Computed values

We ran PBE+D3(BJ) on HfZrCl8 [P2, monoclinic] and found that its a is 6.193 Å, its b-axis length is 7.394 Å, its lattice parameter c is 6.319 Å, its crystal density is 3.352 g/cm³, its mean NN distance is 2.386 Å and its conventional unit cell angle β is 108.7 °.
When the Br_{S} defect in a sheet of WSSe (1 out of 12) is calculated with DFT (PBEsol), the a is 3.209 Å, the vertical distance between the top and bottom atoms is 3.530 Å, the mean dopant-site bond length (CN = 3) is 2.626 Å and the areal strain based on area per atom is 0.042 %.
When the C_{Si} defect in Pd2SiGe [Pmc21, orthorhombic] (1 out of 8) is calculated with DFT (PBEsol), the a is 3.438 Å, the b-axis length is 6.202 Å, the lattice parameter c is 5.629 Å, the mean dopant-site bond length (CN = 8) is 2.569 Å and the volume change per atom is -1.221 %.
We ran DFT (PBEsol) on the In_{Hg} defect (site 2 of 2) in HgZnTe2 [R3m, rhombohedral] (25% In doping) and found that its a is 4.452 Å, its lattice parameter c is 44.56 Å, its mean dopant-site bond length (CN = 4) is 2.903 Å and its volume change per atom is 2.036 %.